Calculations on Ru2Co3Ni (Pm) (at p = 4.5 GPa) with DFT (PBEsol) yield a net magnetic moment μ of 0.7 μB per atom.
Calculations on RhNiZnGa (F-43m) (+2.4% (110) biaxial strain) with DFT (r2SCAN) yield a crystallographic density Dx of 9.527 g/cc, a nearest-neighbor distance averaged over all atoms of 2.512 Å, a d_min(Zn–first shell) of 2.516 Å, a longest Zn–neighbour distance in the first coordination sphere of 2.607 Å and a strain component in the direction normal to (110) of -2.421 %.